Computed values

BaSrWAlO6 (space group F-43m) / SG4 / electronic DOS in a window of about ±0.4 eV centered on the Fermi energy: 0.424 states/eV per atom / Ba₂WAlO₆–Sr₂WAlO₆ mixing energy (Fm-3m endmembers as reference): 6.330 meV atom⁻¹